crystal & symmetry & case & lab value & theory & calculated band-gap energy [eV] \\
\hline
rhombohedral barium titanate & R3m, No. 160 & ε_[1$\bar{1}$00] = -1.2%, uniaxial & unstrained BaTiO3 (P4mm): band gap 3.1 eV (bulk) & LDA & 2.38 \\